{"formula": "monoclinic HfO₂(1̄11) hydroxylated to 2.3 bridged and 2.3 terminal OH groups/nm²", "case": "surface O atom (bonded to 2 Hf, and to Hf of the adsorbate; 0.6 Å below the adsorbate-free surface's top heavy atom) beside the adsorbed product of the step O-H* + O-HfCl3* → (O)2HfCl2* + HCl (earlier: HfCl4 binds at O-H and loses Cl as HCl), coverage 0.76 per nm²", "xc": "r2SCAN+rVV10", "remark": "the product may have lower forms", "shortest O–Hf bond length [Å]": 2.12, "maximum bond distance r_max(O–Hf) [Å]": 2.22, "O–Hf bond length to the adsorbate [Å]": 1.92}